Simulation summary

Cu₂HfGa [P6₃/mmc]
functional: r²SCAN
unscreened Drude plasma energy: 4.03 eV
smallest eigenvalue of the unscreened plasma frequency tensor: 3.80 eV
lowest bulk plasmon energy: 14.58 eV
solar absorptivity of the opaque material: 49 %
luminous transmittance of a 10 nm thick film: 20 %
hyperbolic spectral bandwidth Δ(ħω): 0.00 eV

RbK₃Zn₂Pb₂ [Pm]
functional: r²SCAN
theoretical smallest direct gap including spin–orbit coupling (SOC): 0.75 eV

K₈ThMo₆O₂₄ [P1̄]
functional: HSE
theoretical direct band gap: 5.54 eV
theoretical SOC-corrected band gap: 5.54 eV
theoretical smallest direct gap including spin–orbit coupling (SOC): 5.54 eV

TlHgMnCl₅ [C2/c]
functional: r²SCAN+U+rVV10 shifted to the HSE06 gap
refractive index at 589 nm nearly parallel to a*: 1.96
refractive index for 589 nm light polarised parallel to the b-axis: 2.00
refractive index at 5° from [001] at a wavelength of 589 nm: 2.02

Ba2Zn4AlSn3 [P-4m2]
functional: r²SCAN
minimum zinc–tin bond distance d_min: 2.72 angstrom
minimum zinc–aluminum bond distance d_min: 2.76 angstrom
minimum barium–tin bond distance d_min: 3.54 angstrom

Ba₃Al₂MoO₈ [P3̄m1]
functional: r²SCAN+U
m* of holes parallel to the (001) plane: 3.6 m₀

PTeO₅ [Pnma]
functional: r²SCAN
volume-normalised absorption cross-section of a small spherical particle in water over 400–700 nm: 4.6 μm²/μm³
volume-normalised absorption cross-section of a small spherical particle in water over 700–1350 nm: 20 μm²/μm³

Ta₃Nb₃Rh₂ [Pmm2]
functional: r²SCAN
volume-normalised absorption cross-section of a small spherical particle in water over 400–700 nm: 9.3 μm²/μm³
volume-normalised absorption cross-section of a small spherical particle in water over 700–1350 nm: 2.8 μm²/μm³